1. monoclinic BiNbSe (C2/m, No. 12): r2SCAN C$_{11}$ 92.2 GPa, C$_{12}$ 43.1 GPa, C$_{13}$ 36.8 GPa, C$_{22}$ 136 GPa, C$_{23}$ 29.3 GPa, C$_{33}$ 126 GPa